Calculated properties

Calculations on ordered Si0.75Ge0.25O2 (space group Immm, orthorhombic) with DFT (PBE) (remark: doubtful: it includes the strain energy of another functional's geometry) yield a ΔE_mix vs. P42/mnm GeO2 and P42/mnm SiO2 of 18.70 meV per atom.